Simulation summary

Crystal, Symmetry, Method, Mean distance from Si to its 3 nearest neighbours [Å]
SrEuSi2Ge2, Imm2, PBEsol, 2.424
ordered Ba2MgInSi0.5Ge1.5, Fmm2, PBEsol, 2.608